First-principles data

With transition-state theory on ωB97M-V//r2SCAN+rVV10, we obtain for the reaction [C2F3O2]* + Ru(EtCp)2 → EtCp* + [C2F3O2]Ru(EtCp) (Ru(EtCp)2 = bis(ethylcyclopentadienyl)ruthenium) at a full inhibitor layer of CF3COOH (bound by CF3COOH + NH2* → C2O2F3* + NH3; 3.4 per nm²) on amorphous Si$_3$N$_4$ surface with 4.3 NH$_2$ nm⁻² and 4.3 NH nm⁻² (1.16 nm² slab cell, gas phase at 10 Pa) (remark: not checked against measurements; a structure isn't fully relaxed; from a constrained structure, not a true saddle; its edge-sharing tetrahedra may be unusually reactive; one patch of a glass that a learned potential made; other bonds change too; the final products' energy is unknown; the slab has a lower form; with estimated vibrations) a log10 of the site-normalised net rate (s⁻¹) at 150 °C, parallel reactions not considered of -70.5, a log10 of the site-normalised net rate (s⁻¹) at 250 °C, parallel reactions not considered of -57.3 and a log10 of the site-normalised net rate (s⁻¹) at 350 °C, parallel reactions not considered of -48.3.

Calculations on the reaction O-H* + MoCl5 → O-MoCl4* + HCl at a full inhibitor layer of bis(dimethylamino)dimethylsilane (bound by SiMe2(NMe2)2 + H* → SiC4H12N* + C2H7N; 2.1 per nm²) on OH-terminated amorphous SiO$_2$ (4.1 OH nm⁻²) (1.45 nm² slab cell, gas phase at 10 Pa) with transition-state theory on HSE06-D3(BJ)//r2SCAN+rVV10 (remark: not checked against measurements; its electronic state is in doubt; one patch of a glass that a learned potential made; the slab has a lower form; with estimated vibrations) yield a log10 of the site-normalised net rate (s⁻¹) at 250 °C, parallel reactions not considered of -4.7, a log10 of the site-normalised net rate (s⁻¹) at 400 °C, parallel reactions not considered of -3.9 and a log10 of the site-normalised net rate (s⁻¹) at 550 °C, parallel reactions not considered of -3.4.

Calculations on the reaction Mo(cht)(CO)3 → Mo(cht)(CO)2* + CO (Mo(cht)(CO)3 = tricarbonyl(cycloheptatriene)molybdenum) at a full inhibitor layer of aniline (bound by aniline + OH* → C6H6N* + H2O; 4.5 per nm²) on OH-terminated amorphous Al$_2$O$_3$ (7.2 OH nm⁻²) (1.11 nm² slab cell, gas phase at 10 Pa) with transition-state theory on rev-vdW-DF2//r2SCAN+rVV10 (remark: not checked against measurements; a structure isn't fully relaxed; from a constrained structure, not a true saddle; one patch of a glass that a learned potential made; other bonds change too; the final products' energy is unknown; the slab has a lower form; with estimated vibrations) yield a log10 of the site-normalised net rate (s⁻¹) at 150 °C, parallel reactions not considered of -103.0, a log10 of the site-normalised net rate (s⁻¹) at 250 °C, parallel reactions not considered of -83.8 and a log10 of the site-normalised net rate (s⁻¹) at 350 °C, parallel reactions not considered of -70.7.

Calculations on the reaction HfCl4 → HfCl3* + Cl* at a full inhibitor layer of butanoic acid (bound by nPrCOOH → C4H7O* + O* + ½ H2; 4.0 per nm²) on bare W(110) (1.48 nm² cell, gas at 10 Pa) with transition-state theory on r2SCAN+rVV10 (remark: not checked against measurements; a lower path may exist; from a constrained structure, not a true saddle; the inhibitors move aside, over an unknown barrier; the product can fall back, so it assumes a further step that takes 1 s; the top may be a constrained point on the way into the layer; with estimated vibrations) yield a log10 of the site-normalised net rate (s⁻¹) at 150 °C, parallel reactions not considered of -2.9, a log10 of the site-normalised net rate (s⁻¹) at 250 °C, parallel reactions not considered of -3.9 and a log10 of the site-normalised net rate (s⁻¹) at 350 °C, parallel reactions not considered of -5.5.

Calculations on the reaction Ru(EtCp)2 → C14H17Ru* + H* (by C-H scission, on the surface's metal atoms; Ru(EtCp)2 = bis(ethylcyclopentadienyl)ruthenium) on (0001) face of ruthenium with atomic oxygen adsorbed in one of every four hcp hollows (2×2 periodicity) (1.01 nm² slab cell, gas phase at 10 Pa) with transition-state theory on rev-vdW-DF2//r2SCAN+rVV10 (remark: this method missed its lab check on sticking probabilities; assumes that the H is carried off; crowded by its periodic images) yield a log10 of the site-normalised net rate (s⁻¹) at 150 °C, parallel reactions not considered of 4.2, a log10 of the site-normalised net rate (s⁻¹) at 250 °C, parallel reactions not considered of 4.1, a log10 of the site-normalised net rate (s⁻¹) at 350 °C, parallel reactions not considered of 4.1 and a log10 of the site-normalised net rate (s⁻¹) at 450 °C, parallel reactions not considered of 4.1.

Calculations on the reaction [C5H7O2]* + Hf(OtBu)4 → OtBu* + [C5H7O2]Hf(OtBu)3* (Hf(OtBu)4 = tetrakis(tert-butoxo)hafnium) at a full inhibitor layer of acetylacetone (enol) (bound by Hacac + OH* → C5H7O2* + H2O; 3.3 per nm²) on OH-terminated amorphous HfO$_2$ (6.7 OH nm⁻²) (1.19 nm² slab cell, gas phase at 10 Pa) with transition-state theory on rev-vdW-DF2//r2SCAN+rVV10 (remark: not checked against measurements; a higher saddle may lie on the way; a product has no bond to the surface, and might desorb; an unconfirmed saddle; crowded by its periodic images; one patch of a glass that a learned potential made; with estimated vibrations) yield a log10 of the site-normalised net rate (s⁻¹) at 150 °C, parallel reactions not considered of -41.5, a log10 of the site-normalised net rate (s⁻¹) at 250 °C, parallel reactions not considered of -35.1 and a log10 of the site-normalised net rate (s⁻¹) at 350 °C, parallel reactions not considered of -30.8.